Calculated properties

LaAg2TeO6 (P21/c) by r2SCAN => maximum ρλ over the transport axes 399 ×10⁻¹⁶ Ω m², spin polarization of the current -99 %
ZnPdSrGe2 (I-4m2) by r2SCAN => plasma frequency 5.19 eV, square root of the mean-square Fermi velocity 8.16 ×10⁵ m/s, product of resistivity and mean free path 15.1 ×10⁻¹⁶ Ω m², ωp,min 4.91 eV, largest intraband plasma frequency 5.71 eV, ρ × λ (best axis) 12.8 ×10⁻¹⁶ Ω m²